Computed values

crystal, symmetry, system, theory, remark, result
tetragonal Nb20WO53, P4/m, -, r2SCAN, with most of the surface rearranged, weighted surface energy of the Wulff shape 0.46 J m⁻²; fraction of the Wulff shape covered by the predominant {hkl} family 69 %; equilibrium morphology flatness 1; elongation of the Wulff shape 1.24; degree of sphericity of the equilibrium crystal habit 0.83; formation energy of a 5 nm nanoparticle -2.707 eV atom⁻¹
cubic KNiBO3, P2_13, (210) slab, r2SCAN+U, -, surface formation energy 0.72 J m⁻²
SnSbSe2S2, P-3m1, (0001) surface, r2SCAN+rVV10, -, WF 6.22 eV
Mg2B, P-3m1, -, r2SCAN, -, total magnetic moment per atom 0.00 μ_B/atom
PdBi3, Im-3, -, r2SCAN, -, formation energy per atom -0.13 eV atom⁻¹
rhombohedral Bi3SbTe6, R-3m, -, r2SCAN+rVV10, -, modulus of rigidity 19 GPa; modulus of elasticity in tension 47 GPa
Cs2WO4, Pnma, "(001) surface, another cut", r2SCAN, -, surface formation energy 0.34 J m⁻²
orthorhombic NbOsSi, Pnma, (210) slab, r2SCAN, -, surface formation energy 2.38 J m⁻²